PbGe₃ (R3̄m), on the lattice of SnGe3 | MACE-MPA-0 (machine-learned potential) (remark: without LO-TO splitting) | highest Γ-point phonon frequency: 271 cm-1
Ir₂VTaO₈ (Immm), +1% biaxial strain in the (001) plane, other dimensions held | r²SCAN | mean distance to the closest neighbouring atom: 1.985 Å | shortest center-to-vertex distance in the Ir coordination polyhedron: 2.000 Å | maximum first-shell bond length around iridium: 2.024 Å
AlCoIrZr (F4̄3m) | r²SCAN | lattice constant a: 6.228 Å | ρ_calc: 10.15 g/cc | mean distance to the closest neighbouring atom: 2.697 Å
BiCo₄In₄Sb₃ (P4̄3m), +1% uniaxial strain along [110] | PET-OMat-S (machine-learned potential) | mean atomic volume: 20.4 Å3/atom
ordered HgSi₀.₅Ge₀.₅P₂ (I4̄) | HSE | computed smallest valence-to-conduction band gap at the same k-point: 1.449 eV | hole effective mass (harmonic mean over directions): 0.211 m_e
AgRhTi (C2/c) | GGA-PBEsol | Debye temperature (elastic): 286.4 K
MgPbC4N4S4 (I-4) | LDA (remark: doubtful: it relaxed to a cell whose proportions differ from the given one's by over 8%) | average electron effective mass: 1.76 m_e
YMg₅ (Cmmm), +3.6% shear strain between [001] and [100] | HSE | mean density of states in a window of roughly ±0.2 eV centred on EF: 0.457 states/eV per atom | ΔE vs. the undeformed cell: 3.454 meV/atom | σ_shear: 1.237 GPa
In₅Ge (Cmmm) | BEEF-vdW | formation energy from the elements: 0.08 eV/atom
Y2CoGe3 (Cm) | LDA (remark: doubtful: it includes the strain energy of another functional's geometry) | formation energy from the elements: -0.73 eV/atom
ordered In₀.₅Al₀.₅P₀.₅Sb₀.₅ (R3m) | r²SCAN | formation energy from the elements: -0.31 eV/atom
Zr₃C₂ (R3̄m), on the lattice of Ta3C2 | GGA-PBEsol | electrical resistivity at 300 K: 17.7 uOhm cm
Hf2MoVN2 (Pm) | GGA-PBEsol | B0: 240 GPa
Hg₃SSe₂ (P3m1), -1.6% uniaxial strain along [11-20] | PBE0 (remark: doubtful: the k-mesh, or the interpolation on it, may be too coarse) | computed smallest valence-to-conduction band gap at the same k-point: 0.527 eV
Ga7As6P (I-4m2) | HISS | computed energy gap: 1.92 eV
Al₂Co₇ (P3̄m1) | LDA | mean density of states in a window of roughly ±0.2 eV centred on EF: 1.477 states/eV per atom | spin polarization near EF: -72.59 % | maximum spin magnetic moment on a single atom: 1.541 Bohr magnetons